We ran r2SCAN on Hf2Te (C2/m, #12) and found that its volume is 24.1 Å³ per atom.